First-principles data

## isolated Cu adatom on Al(111) whose top layer contains Ni at a fraction of 1/4
transition-state theory on RPBE results
remark: not checked against measurements; the adatom is only metastable, as it can enter the surface; the search for paths was incomplete; a lower route may have been missed; a lower site may have been missed; the adatom is metastable, as it's lower once it enters or rearranges the surface; the clean slab's structure differs between functionals; the added element's arrangement is assumed; the prefactor is assumed, and may be tenfold off
k_hop per path along the easiest direction (T = 25 °C): 3.9e-14 s⁻¹
k_hop per path along the easiest direction (T = 100 °C): 9e-09 s⁻¹
k_hop per path along the easiest direction (T = 250 °C): 0.013 s⁻¹
k_hop per path along the easiest direction (T = 400 °C): 35 s⁻¹